LDA predicts that t-HfO₂:Sc (P42/nmc) with 12.5% Sc on the cation sublattice and 3.12% charge-compensating V_O on the O sublattice (no applied stress, one SQS realization with cell contents Hf₂₈Sc₄O₆₂) (remark: the same calculation in r2SCAN+rVV10 missed its lab check; the tetragonal cell is distorted, and is tetragonal only on average) has a direction-averaged clamped-strain static permittivity of 31.5, an ε_min^S (static, smallest principal value) of 21.6, an intermediate principal static dielectric constant at constant strain of 34.3 and a highest principal static relative permittivity at constant strain of 38.7. r2SCAN ΔSCF on r2SCAN+rVV10 geometries gives a C atom (bonded to 3 H and N; one of 4 alike) of intact adsorbed SiMe2(NMe2)2 on adsorbate-free Co (0001) facet (areal coverage of 1.19 per square nanometer) (remark: not checked against measurements; the hole is probably overscreened in this small cell) a ΔBE(C 1s) vs. C bonded to 3 H and N in Me2Si(NMe2)2(g) after adding Φ of the adsorbate-free surface of -0.23 eV and a final-state (screening) part of the C 1s shift (relative to C bonded to 3 H and N in gaseous SiMe2(NMe2)2, after adding the adsorbate-free surface's work function) of -2.31 eV. r2SCAN gives a Zn atom (bonded to 4 O and 1 H; to 4 O without the defect; 1.71 Å from the defect) at interstitial H (charge -1; as H on metal; nearest metals Zn at 1.7 Å, Zn at 1.7 Å, Zn at 2.4 Å, Zn at 2.5 Å and Zn at 3.0 Å) in a-InGaZnO₄ model prepared by cooling at 270 K/ps (remark: such values missed their lab check; a learned potential made the glass; usually not the lowest form at this charge; the sign means little, as η is near 1) a ⁶⁷Zn quadrupole coupling C_Q (eQV_zz/h) of -20.6 MHz and a quadrupole asymmetry parameter η of 0.98. PBEsol on HSE06 geometries gives interstitial H (charge 0; spin moment 1 μB; 0.3 Å into the amorphous SiO2 from the interface at the C face (000-1) of 4H-SiC; nearest its centre are H at 0.0 Å, C at 1.1 Å and O at 2.2 Å) in a stack of SiO₂/4H-SiC stack with (0001) and (000-1) interfaces (remark: atoms' shifts narrowly missed their lab check; one small model of the interface) an initial-state contribution to the defect-induced C 1s binding-energy shift of an atom 1.1 Å from the defect's center of -0.50 eV, an initial-state contribution to the defect-induced O 1s binding-energy shift of an atom 2.2 Å from the defect's center of 0.06 eV, an initial-state contribution to the defect-induced O 1s binding-energy shift of an atom 2.3 Å from the defect's center of 0.07 eV, an initial-state ΔBE(Si 2p) due to the defect (single atom, 3rd highest ΔBE of 3 site types 2.4 Å from defect center) of -0.28 eV, an initial-state Si 2p binding-energy shift caused by the defect (mean over 2 atoms 2.4 Å from the defect's centre, the 2nd highest in value of 3 sorts there) of -0.18 eV and an initial-state Si 2p BE shift due to the defect for the atom with the highest of 3 distinct values 2.4 Å from its center of 0.08 eV.